Computed values

- oxygen vacancy with incorporated sulfur near the interface between amorphous Al2O3 and the amorphous In3GaZn2O8 beneath it, 0.4 Å into the amorphous Al2O3 from interface 1: TASK (remark: one site in one model; the glass itself may hold the carrier; the passivant doesn't stay bonded at the defect; its depth differs with its charge; the same calculation in HSE06 missed its lab check) +6/+4 trap level above the valence band edge of amorphous In3GaZn2O8 0.20 eV, +4/+2 trap level above the valence band edge of amorphous In3GaZn2O8 0.52 eV, +4/0 trap level above the valence band edge of amorphous In3GaZn2O8 0.60 eV